Calculated properties

Task: estimate the MPB, on r²SCAN with the gap of G0W0@r²SCAN result for MgZnAl2Sb2Te2 [P21] (gap: G0W0, wavelength: 633, height: 127).
Answer: smallest centre-to-centre separation of a waveguide pair at λ = 633 nm 550 nm

Q: What does MPB, on r²SCAN with the gap of HSE06 give for MgZn4Be3Te8 [P-4]?
A: The smallest centre-to-centre separation of a waveguide pair at λ = 633 nm is 616 nm.